First-principles data

Within PBEsol on r2SCAN+rVV10 geometries, a ferroelectric Pca2_1 Hf$_{0.5}$Zr$_{0.5}$O$_2$(111) film sandwiched between Ru(0001) electrodes under short-circuit conditions (cation-ordered monodomain film of 6 cation layers, hcp Ru strained to the film lattice, sharp interfaces, P relative to cubic fluorite, top interface with 1/2 excess H per terminal cation, P toward the bottom electrode) (remark: not checked against measurements) is found to have a shift of the top interface's electron barrier from the stoichiometric interface's of 0.04 eV. a shorted capacitor of wurtzite Al0.67Sc0.33N (0001) between Al(111) electrodes (8 cation planes thick, ordered alloy with zigzag chains of the rarer cation, fcc Al strained to fit the film, abrupt single-domain model, with 1/3 N added for each outermost cation at its top interface, polarized toward the top interface) was studied in RPBE on r2SCAN+rVV10 geometries (remark: not checked against measurements; an electrode reconstructed; an electrode reconstructed in the reference capacitor), where its shift of the top interface's electron barrier from the stoichiometric interface's equals -0.25 eV. Within LDA on r2SCAN+rVV10 geometries, a ferroelectric Pca2_1 Hf$_{0.5}$Zr$_{0.5}$O$_2$(001) film sandwiched between Ti-terminated TiN(111) electrodes under short-circuit conditions (8 cation layers thick, ordered alloy, rock-salt TiN strained to match the film, abrupt interfaces, single domain, polarization referenced to cubic fluorite, 1/2 extra F per outermost cation at the top interface, polarization pointing toward that interface) (remark: not checked against measurements; sensitive to spin; the reference film became distorted at an interface) is found to have a shift of the top interface's electron barrier from the stoichiometric interface's of 0.18 eV. a metal-ferroelectric-metal stack of (001)-oriented P4mm PbTiO$_3$ and Pt(001) electrodes at zero bias (17 cation planes thick, ending in TiO2, fcc Pt strained to fit the film, abrupt single-domain model, with Zr in place of all the outermost cations at its top interface, polarized toward the top interface) was studied in RPBE on r2SCAN+rVV10 geometries (remark: not checked against measurements; a band edge is near the Fermi level in r2SCAN+rVV10, so carriers may spill into the film), where its shift of the top interface's electron barrier from the stoichiometric interface's equals 1.39 eV.